Simulation summary

Crystal & Case & Functional & Remark & Result \\
\hline
amorphous GeSe network & reaction Ge-Se + HF → Ge-F + H-Se of one molecule with one Ge-Se bond, at the transition state, at one 2.4 Å Ge–Se bond picked for a low product, with the attacked Ge bonded to 4 Se, and the leaving Se to 2 Ge at 94° to the bond & r2SCAN+rVV10 & a learned potential made the glass; other bonds change too & Bader charge of the attacked Ge 1.00 e; Bader charge of the leaving Se -0.30 e; Bader charge of the molecule's F -0.76 e; Bader charge of the transferred H 0.27 e \\
amorphous GeSe2 network & reaction Ge-Se + HBr → Ge-Br + H-Se of one molecule with one Ge-Se bond, at one 2.51 Å bond picked as typical, with the attacked Ge bonded to 3 Se and 1 Ge, and the leaving Se to 3 Ge at angles of 105° and 111° to the bond, at the transition state & r2SCAN+rVV10 & a learned potential made the glass; the highest of 2 saddles; a higher saddle may lie on the way & Bader charge of the attacked Ge 0.84 e; Bader charge of the leaving Se -0.41 e; Bader charge of the molecule's Br -0.45 e; Bader charge of the transferred H 0.10 e \\
amorphous GeO2 & reaction Ge-O + HCl → Ge-Cl + H-O of one molecule with one Ge-O bond, at one 1.74 Å bond picked as typical, with the attacked Ge bonded to 4 O, and the leaving O to 2 Ge at an angle of 127° to the bond, before the molecule comes & r2SCAN+rVV10 & a learned potential made the glass & Bader charge of the attacked Ge 2.51 e; Bader charge of the leaving O -1.25 e \\